Computed values

* orthorhombic MoHfN2 in Pnma: r2SCAN bulk modulus K 306 GPa
* tetragonal CdCeAsO in P4/nmm: r2SCAN bulk modulus K 67 GPa
* Au3In4 in C2/m: r2SCAN bulk modulus K 80 GPa
* tetragonal RhHf2 in I4/mmm: r2SCAN bulk modulus K 157 GPa
* tetragonal FeWTa2 in P4/mmm: r2SCAN bulk modulus K 223 GPa
* orthorhombic scandium disilicide (ScSi2) in Cmcm: r2SCAN bulk modulus K 94 GPa
* hexagonal Ga3CoDy8 in P6_3mc: r2SCAN bulk modulus K 58 GPa
* Sc2Zr in C2/c: r2SCAN bulk modulus K 66 GPa
* MgZn2-type Mn2Th: r2SCAN bulk modulus K 61 GPa
* monoclinic PdCaSr3 in Cm: r2SCAN bulk modulus K 17 GPa
* orthorhombic AlZnY in Pnma: r2SCAN bulk modulus K 76 GPa
* rhombohedral CuNiBa2 in R3m: r2SCAN+rVV10 bulk modulus K 18 GPa